Simulation summary

zinc-blende CdS in F-43m was studied in DFT-LDA, where its effective mass of electrons equals 0.10 m_0. As measured, CdS (phase not stated) has an electron mass of 0.2 m_e (isotropic).
Within r²SCAN+rVV10, triclinic C28H24N2O4S4 in P-1 is found to have an effective mass of electrons of 2.14 m_0.
tetragonal BaSrZr2O6 in I-42m was studied in DFT (PBEsol), where its effective mass of electrons equals 0.70 m_0.
Within SCAN, orthorhombic SnPtS4 in Imma (in the SnPtSe4 lattice) is found to have an effective mass of electrons of 0.55 m_0.
MgAgCl3 in R-3 was studied in MGGAC, where its effective mass of electrons equals 0.41 m_0.
cubic ZrMnRhGe in F-43m was studied in MS2, where its effective mass of electrons equals 1.97 m_0.
monoclinic C8H20Cl4Se2Sn in P2_1/c (at a pressure of 1 GPa) was studied in r²SCAN+D3(BJ)-ATM, where its effective mass of electrons equals 1.81 m_0.
Within DFT (PBEsol), rhombohedral In7Te10 in R32 (at a pressure of 3 GPa) is found to have an effective mass of electrons of 0.35 m_0.
rhombohedral Tl3SbF6 in R3 was studied in MS-PBEl, where its effective mass of electrons equals 1.01 m_0.
Within rVV10, bcc Ar in Im-3m is found to have an effective mass of electrons of 0.54 m_0. When Ar (solid, Fm-3m) is measured, the electron mass is 0.5 m_e (from Wannier series of Xe impurity, impurity exciton spectra).
triclinic C5H4N2O3Se2 in P-1 was studied in HSE06+D3, where its effective mass of electrons equals 2.76 m_0.
Within DFT (PBEsol), BaMgYTaO6 in F-43m is found to have an effective mass of electrons of 0.65 m_0.
Within HSE06 hybrid DFT, Pb2MgZnSe4 in Pm is found to have an effective mass of electrons of 0.53 m_0.
monoclinic Li2Y2SiS6 in Cc was studied in r²SCAN+SOC, where its effective mass of electrons equals 1.12 m_0.
Within rVV10, tetragonal CH4N2Se in P-42_1m (biaxial ε_∥ = +3%, (001) plane) (remark: doubtful) is found to have an effective mass of electrons of 1.75 m_0.
Within r2SCAN meta-GGA, Ga2Al2As3Sb in R3m is found to have an effective mass of electrons of 0.06 m_0.
cubic PbHfSe3 in Pm-3m was studied in r2SCAN meta-GGA, where its effective mass of electrons equals 0.22 m_0.
rhombohedral Sr2AsI in R-3m was studied in DFT (PBEsol), where its effective mass of electrons equals 0.40 m_0.
monoclinic NaLa2TaO6 in P2_1/c (biaxial ε_∥ = +0.8%, (100) plane) was studied in DFT (PBEsol) (remark: doubtful), where its effective mass of electrons equals 2.36 m_0.
tetragonal Sr2Ca2Sb2S in I4/mmm was studied in MS-PBEl, where its effective mass of electrons equals 0.29 m_0.
Within r²SCAN+rVV10, orthorhombic W3MoS8 in Imm2 (at a pressure of 2 GPa) (remark: doubtful) is found to have an effective mass of electrons of 0.55 m_0.
orthorhombic Sr2PtO4 in Cmmm was studied in r2SCAN meta-GGA, where its effective mass of electrons equals 1.70 m_0.
Within r2SCAN meta-GGA, hexagonal Na2NbVS4 in P-6m2 (remark: doubtful: the gap is so narrow that the bands may be inverted) is found to have an effective mass of electrons of 0.86 m_0.
orthorhombic CdPb2ZnO4 in Imm2 (at a pressure of 5 GPa) was studied in DFT-LDA, where its effective mass of electrons equals 0.57 m_0.